DFT results

## ordered In0.75Ga0.25Se0.75S0.25 in P3m1, No. 156, Ga_{S}⁰, 32-atom host supercell
r²SCAN+D4 results
remark: doubtful: the moment doesn't fit the electron count, so bands are partly filled on this k-mesh
net spin moment of the cell: 0.564 μB
largest spin moment on one atom: 0.086 μB

## ordered Sc0.5In0.25Al0.25N in P2/m, No. 10, Mn_{Sc} (site 1 of 2), -0.5% biaxial strain in the (001) plane (indexed on the ordered cell), 1 in 8
LDA results
net spin moment of the cell: 2 μB
largest spin moment on one atom: 1.851 μB

## rutile SnO2 in P42/mnm, No. 136, F_{i}⁰, 24-atom host supercell
PBEsol results
net spin moment of the cell: 1 μB
largest spin moment on one atom: 0.321 μB

## HfZrGe2O8 in I-4, Ga substituting for Ge (site 2 of 2), 12.5% Ga
BLYP results
net spin moment of the cell: 1 μB
largest spin moment on one atom: 0.108 μB

## ordered Ga0.5Al0.5P in P3m1, No. 156, V_{Al}⁰, 36-atom host supercell
r2SCAN results
remark: doubtful: the moment doesn't fit the electron count, so bands are partly filled on this k-mesh
net spin moment of the cell: 1.222 μB
largest spin moment on one atom: 0.274 μB

## sinoite (Si2N2O), Bi_{Si}, 25% Bi doping
PBEsol results
net spin moment of the cell: 0.996 μB
largest spin moment on one atom: 0.209 μB

## Sc4GaN5 in R-3m, neutral Sc vacancy (site 2 of 2), 40-atom cell
PBE results
remark: doubtful: the moment doesn't fit the electron count, so bands are partly filled on this k-mesh
net spin moment of the cell: 1.156 μB
largest spin moment on one atom: 0.212 μB

## Al2GaScO6 in R3, No. 146, H_{i}⁰, 40-atom host supercell
LDA results
net spin moment of the cell: 1 μB
largest spin moment on one atom: 0.289 μB

## KH2PO3Te in Cm, No. 8, Ge_{P}, 1/4 substitution
PBEsol results
net spin moment of the cell: 1 μB
largest spin moment on one atom: 0.137 μB

## YLaO3 in P-3m1, No. 164, N_{O} (next to 4 Y), 1/18 substitution
r²SCAN+D3(BJ)-ATM results
net spin moment of the cell: 1 μB
largest spin moment on one atom: 0.611 μB

## SiO2 in P1, neutral H interstitial, 24-atom cell
PBE+D3(BJ) results
net spin moment of the cell: 1 μB
largest spin moment on one atom: 0.974 μB

## Hf2Si3C5 in Cm, No. 8, Ta_{Hf} (site 1 of 2), 1/6 substitution
WC results
remark: doubtful: the moment doesn't fit the electron count, so bands are partly filled on this k-mesh
net spin moment of the cell: 0.750 μB
largest spin moment on one atom: 0.116 μB

## Mg2GeSiN4 in P21, B substituting for Si, 1 in 4
PBEsol+D3 results
net spin moment of the cell: 1 μB
largest spin moment on one atom: 0.208 μB

## Ge2Si in P3m1, No. 156, V_{Ge}⁰ (next to 1 Ge and 3 Si), 24-atom host supercell
LDA results
remark: doubtful
net spin moment of the cell: 0.292 μB
largest spin moment on one atom: 0.112 μB

## SbSI in Pnma, No. 62, Cl_{S}, 1/8 substitution
PBE+D3(BJ) results
remark: doubtful: the moment doesn't fit the electron count, so bands are partly filled on this k-mesh
net spin moment of the cell: 0.655 μB
largest spin moment on one atom: 0.162 μB

## Mg5ZnS6 in C2/m, neutral Mg-on-S antisite (next to 6 Mg), 24-atom cell
LDA results
remark: doubtful
net spin moment of the cell: 0.054 μB

## MoNiSr2O6 in I4/m, No. 87, N_{O} (4-fold site), 16.7% N doping
mBJ results
net spin moment of the cell: 1 μB
largest spin moment on one atom: 1.137 μB

## CsK3IBr3 in Pm-3m, neutral Cs vacancy, 32-atom cell
PBE0 results
net spin moment of the cell: 1 μB

## ordered Na0.5Li0.5NbO3 in R3, No. 146, Nb_{i}⁰, 40-atom host supercell
vdW-DF-cx results
net spin moment of the cell: 1 μB
largest spin moment on one atom: 0.450 μB

## hexagonal La2O3 in P-3m1, No. 164, N_{O} (4-fold site), 1/18 substitution
r²SCAN+D3(BJ) results
net spin moment of the cell: 1 μB
largest spin moment on one atom: 0.655 μB

## HfSnS3Se in P3m1, neutral S vacancy (site 2 of 3), 24-atom cell
r²SCAN+D3(BJ) results
remark: doubtful: the moment doesn't fit the electron count, so bands are partly filled on this k-mesh
net spin moment of the cell: 1.537 μB
largest spin moment on one atom: 0.224 μB

## Cd3S2Se in P3m1, No. 156, Mn_{Cd} (site 5 of 6), 1/18 substitution
LDA results
remark: doubtful
net spin moment of the cell: 4.996 μB

## ZnSiO3 in C2/m, No. 12, V_{Zn}⁰, 30-atom host supercell
vdW-DF2 results
remark: doubtful
net spin moment of the cell: 1.911 μB

## Al4ScYN6 in Cm, No. 8, C_{N} (site 2 of 4), 1/18 substitution
PBE results
net spin moment of the cell: 1 μB
largest spin moment on one atom: 0.671 μB

## CaLiN in Pnma, No. 62, V_{Ca}⁰, 24-atom host supercell
WC results
net spin moment of the cell: 2 μB
largest spin moment on one atom: 0.187 μB

## Li2ZrTeO6 in R3, neutral Zr-on-Te antisite, 40-atom cell
PBEsol results
net spin moment of the cell: 1.999 μB
largest spin moment on one atom: 0.284 μB

## Ti2ZrPb3O9 in P4mm, No. 99, Fe_{Ti} (site 2 of 2), 1/4 substitution
PBE+U results
net spin moment of the cell: 4 μB
largest spin moment on one atom: 3.471 μB

## alpha-Si3N4 in P31c, No. 159, Al_{Si} (site 2 of 2), 1/12 substitution
PBEsol results
remark: doubtful
net spin moment of the cell: 0.466 μB
largest spin moment on one atom: 0.059 μB

## FeCu2GeS4 in I-42m, No. 121, Sb_{Ge}, 1/4 substitution
HSE03 results
remark: not the ground state
net spin moment of the cell: 16.5 μB
largest spin moment on one atom: 3.361 μB

## ordered LiTa0.5Nb0.5O3 in R3, No. 146, N_{O} (site 1 of 2), 1/24 substitution
PBE results
net spin moment of the cell: 0.999 μB
largest spin moment on one atom: 0.494 μB

## ScSi2TaO8 in I-4m2, Ga substituting for Si (site 2 of 2), 1 in 6
SCAN results
net spin moment of the cell: 0.998 μB
largest spin moment on one atom: 0.132 μB

## pyrite FeS2 in Pa-3, P substituting for S, 6.25% P
PBEsol results
net spin moment of the cell: 1 μB
largest spin moment on one atom: 0.287 μB